| Formula | Space group | System | Method | Remark | Result |
|---|---|---|---|---|---|
| Mo2O2IBr3 | P1 | - | TM | - | spin polarization ratio near the Fermi energy 0.44 % |
| Ni5Ag3 | Cmmm | on the lattice of Pd5Ag3 | r²SCAN | - | spin polarization ratio near the Fermi energy -69.10 % |
| WIrO4 | I41md | - | r²SCAN | - | spin polarization ratio near the Fermi energy 83.26 %; max. Γ phonon freq. (computed cell) 761.1 cm^-1 |
| TiKF2BrCl | I4/mmm | - | r²SCAN | - | spin polarization ratio near the Fermi energy 99.59 %; largest single-site spin moment (m_max) 0.813 μ_B; mixing enthalpy with respect to P4/mmm KTiF2Cl2 and P4/mmm KTiF2Br2 4.042 meV atom⁻¹ |
| FeIr7 | Fm-3m | at 10 GPa | BEEF-vdW | not the ground state | spin polarization ratio near the Fermi energy 17.40 %; largest single-site spin moment (m_max) 3.016 μ_B |
| CuCo3W2 | R-3m | - | HSEsol | - | spin polarization ratio near the Fermi energy -13.33 %; largest single-site spin moment (m_max) 2.154 μ_B |
| AgCr4NiSe8 | F-43m | - | r²SCAN | doubtful: the run may have ended in a false, metastable or unconverged electronic or spin state | spin polarization ratio near the Fermi energy -4.13 % |
| FeMgF6 | R-3 | - | PBEsol | - | spin polarization ratio near the Fermi energy 99.29 %; largest single-site spin moment (m_max) 3.164 μ_B |
| Au2CrO2 | P-3m1 | -1% biaxial strain in the (0001) plane | LDA | - | spin polarization ratio near the Fermi energy 85.18 %; largest single-site spin moment (m_max) 2.470 μ_B |
| Zr2MoHf3C2N4 | Amm2 | - | r²SCAN | doubtful | spin polarization ratio near the Fermi energy 5.36 % |
| Co2FeSi | Fm-3m | -3.6% uniaxial strain along [001] | r²SCAN | doubtful | spin polarization ratio near the Fermi energy 35.37 % |